Calculated properties

According to HSE06, AgAu<sub>2</sub>In (space group P4/mmm) (remark: doubtful: the cell and its end members may not have kept one structure) has an excess enthalpy over a mechanical mixture of Pm-3m Ag<sub>3</sub>In and Pm-3m Au<sub>3</sub>In of -36.18 meV atom⁻¹.